NaScBi2O6 (space group R3) / MACE-MPA-0 (machine-learned potential) / volume per atom: 14.5 A^3/atom
Ga2AlPO7 (space group Cm, no. 8) / r²SCAN+D4 / volume per atom: 10.6 A^3/atom